## WCrO₆ (space group P4/mmm)
DFT (PBE) results
density of states at the Fermi level: 0.429 states/eV per atom
shear modulus (Hill average): 112.1 GPa
Young's modulus (Hill average): 285.2 GPa
elastic constant C11: 517.8 GPa
elastic constant C12: 54.50 GPa
elastic constant C13: 54.26 GPa

## AuIn₂ (space group P3̄m1)
DFT (PBEsol) results
density of states at the Fermi level: 0.341 states/eV per atom

## MnTe (space group P63/mmc), at 16 GPa
WC results
remark: doubtful: a missing or small moment may come from starting with too little spin, or none
density of states at the Fermi level: 0.745 states/eV per atom
mean Fermi velocity: 3.783 10⁵ m/s

## BaPb (space group Cmcm)
AM05 results
density of states at the Fermi level: 0.353 states/eV per atom
mean Fermi velocity: 4.470 10⁵ m/s

## PtPdIr₂Si₄ (space group Pm), in the PtPdNi₂Si₄ lattice
optB86b-vdW results
density of states at the Fermi level: 0.149 states/eV per atom

## Mn₂GaAlGe₂ (space group P4mm)
LDA (VWN) results
density of states at the Fermi level: 0.803 states/eV per atom
spin polarisation near the Fermi level: -74.18 %
largest spin moment on one atom: 1.662 μB

## MnCo (space group P4/mmm), -3% biaxial strain in the (110) plane
WC results
density of states at the Fermi level: 1.064 states/eV per atom
mean Fermi velocity: 3.695 10⁵ m/s
spin polarisation near the Fermi level: 34.13 %
largest spin moment on one atom: 0.798 μB

## ReMoS2Se2 (space group P3m1)
SCAN results
density of states at the Fermi level: 0.486 states/eV per atom

## IrTiSi2 (space group Pmn21)
DFT (PBEsol) results
density of states at the Fermi level: 0.608 states/eV per atom

## Ti4GaAl3 (space group Pmmm)
DFT-LDA results
density of states at the Fermi level: 0.894 states/eV per atom

## TaVC2 (space group P-6m2), at 3 GPa
RPBE results
density of states at the Fermi level: 0.440 states/eV per atom
mean Fermi velocity: 4.076 10⁵ m/s

## γ′-Fe4C (space group Pm-3m), +3% biaxial strain in the (001) plane
r2SCAN meta-GGA results
density of states at the Fermi level: 0.403 states/eV per atom
spin polarisation near the Fermi level: -40.91 %
largest spin moment on one atom: 3.143 μB

## SiPb (space group Fm3̄m)
r2SCAN meta-GGA results
density of states at the Fermi level: 0.566 states/eV per atom
mean Fermi velocity: 13.54 10⁵ m/s

## Zr₃N (space group R3̄c)
DFT (PBEsol) results
density of states at the Fermi level: 0.825 states/eV per atom

## TiWAl (space group P6̄m2)
WC results
density of states at the Fermi level: 0.445 states/eV per atom
mean Fermi velocity: 5.066 10⁵ m/s

## Sr₂HfNbO₆ (space group I4/m)
DFT (PBE) results
density of states at the Fermi level: 0.251 states/eV per atom

## α-molybdenum disilicide
DFT (PBEsol) results
density of states at the Fermi level: 0.083 states/eV per atom
shear modulus (Hill average): 190.7 GPa
Young's modulus (Hill average): 443.7 GPa
energy relative to the P6222 structure: -27.68 meV/atom
experiment: shear modulus 164.8 GPa (tetragonal, about 95% dense, 5.991 g/cc), Young's modulus 420 GPa

## PtAsCu₆ (space group Fm3̄m)
vdW-DF-cx results
density of states at the Fermi level: 0.357 states/eV per atom

## SrCaRuO₄ (space group I4mm)
DFT (PBE) results
density of states at the Fermi level: 0.493 states/eV per atom
spin polarisation near the Fermi level: 14.86 %
largest spin moment on one atom: 0.185 μB

## TaV2MoCN3 (space group P3m1), +1.2% biaxial strain in the (0001) plane
r2SCAN meta-GGA results
density of states at the Fermi level: 0.263 states/eV per atom
energy relative to the unstrained cell: 5.714 meV/atom
mean in-plane stress, positive in tension: 7.871 GPa

## Nb₂SeC (space group Imm2)
DFT (PBE) results
density of states at the Fermi level: 0.222 states/eV per atom
mean Fermi velocity: 3.613 10⁵ m/s

## La₂ScFeO₆ (space group P4/mmm), pressure: 5 GPa
DFT (PBEsol) results
density of states at the Fermi level: 0.362 states/eV per atom
spin polarisation near the Fermi level: -79.65 %

## PtBi4 (space group P4/nbm)
WC results
remark: doubtful
density of states at the Fermi level: 0.463 states/eV per atom

## ZrMoP (space group P6̄2m)
DFT (PBE) results
density of states at the Fermi level: 0.437 states/eV per atom